Task: estimate the r²SCAN result for MoWSTe3 (P3m1) (biaxially strained by -1.2% in the (0001) plane).
Answer: calculated lowest direct band-gap energy E_dir 0.568 eV

Q: What does PET-OMat-S (machine-learned potential) give for GaNb2C MAX phase (P63/mmc)?
A: The mean atomic volume is 15 A^3/atom.